Simulation summary

Calculations on RhPd2Pt6 [Immm] with hybrid DFT (HSE06) yield a density of states within about 0.4 eV of the Fermi energy of 1.242 states/eV per atom and an alloy formation enthalpy from the I4/mmm parent compounds RhPt8 and RhPd8 of -11.03 meV/atom.